First-principles data

Q: What does SCAN0 give for C<sub>16</sub>H<sub>12</sub>N<sub>8</sub>Se<sub>2</sub> [P-1, no. 2] (at p = 1.5 GPa)?
A: The theoretical E<sub>gap</sub> is 3.66 eV.

Q: What does PBEsol+D3(BJ) give for ordered Cd<sub>0.75</sub>Zn<sub>0.25</sub>Se<sub>0.25</sub>Te<sub>0.75</sub> [P3m1, no. 156]?
A: The theoretical E<sub>gap</sub> is 0.36 eV.

Q: What does r²SCAN give for Ag<sub>2</sub>InBi<sub>3</sub> [Amm2, no. 38] (+1.5% (001) biaxial strain, out-of-plane dimension fixed)?
A: The theoretical E<sub>gap</sub> is 0.00 eV.

Task: estimate the PBEsol+U result for Ti4N3O [Cmmm] (on the lattice of Ti4C3O).
Answer: theoretical E<sub>gap</sub> 0.00 eV

Task: estimate the M11 result for C<sub>7</sub>H<sub>9</sub>N [Fdd2, no. 43].
Answer: theoretical E<sub>gap</sub> 10.19 eV

Q: What does r²SCAN give for ordered Sn<sub>0.5</sub>Si<sub>0.375</sub>Ge<sub>0.125</sub> [P3m1, no. 156] (-0.75% biaxial strain parallel to (0001))?
A: The theoretical E<sub>gap</sub> is 0.39 eV.

Q: What does PBE0 give for BeZnHg3Te5 [Pm]?
A: The theoretical E<sub>gap</sub> is 1.39 eV.

Q: What does optB86b-vdW give for PdTlSe [C2/m]?
A: The theoretical E<sub>gap</sub> is 0.00 eV.

Task: estimate the r²SCAN result for Mn<sub>2</sub>Co<sub>2</sub>Al<sub>7</sub> [C2/m, no. 12].
Answer: theoretical E<sub>gap</sub> 0.00 eV

Q: What does PBEsol+SOC give for Sr<sub>3</sub>Fe<sub>2</sub>O<sub>4</sub>I<sub>2</sub> [I4/mmm, no. 139]?
A: The theoretical E<sub>gap</sub> is 0.00 eV.

Task: estimate the r²SCAN result for Ru<sub>4</sub>CoNi<sub>3</sub> [Imm2, no. 44].
Answer: theoretical E<sub>gap</sub> 0.00 eV

Task: estimate the DD-PBE0 result for NaSrHfBiO<sub>6</sub> [F-43m, no. 216].
Answer: theoretical E<sub>gap</sub> 3.67 eV

Task: estimate the HSE06+D3(BJ) result for C16H11BrO [P1].
Answer: theoretical E<sub>gap</sub> 3.04 eV

Task: estimate the DD-RSH-CAM result for LiCu<sub>2</sub>AgZrSe<sub>4</sub> [P-42m, no. 111] (sheared by +4.5% between the [001] and [100] axes).
Answer: theoretical E<sub>gap</sub> 2.98 eV

Task: estimate the MN12-SX result for Rb<sub>2</sub>TeBr<sub>2</sub>Cl<sub>2</sub>I<sub>2</sub> [C2/m, no. 12] (uniaxial [010] strain of -1.5%).
Answer: theoretical E<sub>gap</sub> 2.42 eV

Task: estimate the HSE06 result for Pb<sub>2</sub>GeSe<sub>4</sub> [P2<sub>1</sub>/m, no. 11] (cell parameters taken from Ba<sub>2</sub>GeSe<sub>4</sub>).
Answer: theoretical E<sub>gap</sub> 1.61 eV
Measurements on unstrained Pb2GeSe4 (α, monoclinic) find a band gap of 1.42 eV.

Task: estimate the HSE06 result for Bi2WO6 [C2/m] (-1% biaxial strain in the (100) plane).
Answer: theoretical E<sub>gap</sub> 3.07 eV

Task: estimate the HSE06 result for Ti3WRu3Co [P4mm].
Answer: theoretical E<sub>gap</sub> 0.00 eV

Task: estimate the DSH result for ruthenium tetroxide [C2/c, no. 15] (at p = 2 GPa).
Answer: theoretical E<sub>gap</sub> 5.12 eV

Q: What does optPBE-vdW give for Rb<sub>2</sub>Sc<sub>2</sub>Bi<sub>2</sub>Te [I4/mmm, no. 139]?
A: The theoretical E<sub>gap</sub> is 0.00 eV.

Task: estimate the r²SCAN result for CsCl-type rhodium aluminide (+1.5% biaxial strain parallel to (001)).
Answer: theoretical E<sub>gap</sub> 0.00 eV

Q: What does HSE06+D3(BJ) give for ordered Zr<sub>0.5</sub>Ti<sub>0.5</sub>Se<sub>2</sub> [P2/m, no. 10] (-2% biaxial strain parallel to (001))?
A: The theoretical E<sub>gap</sub> is 0.00 eV.

Task: estimate the GGA-PBEsol result for trirutile-type lithium hexafluorotitanate (+0.8% biaxial strain parallel to (100)).
Answer: theoretical E<sub>gap</sub> 4.55 eV

Q: What does GGA-PBEsol give for RuAl3 [P63/mmc] (+2% biaxial strain in the (11-20) plane, other dimensions held)?
A: The theoretical E<sub>gap</sub> is 0.00 eV.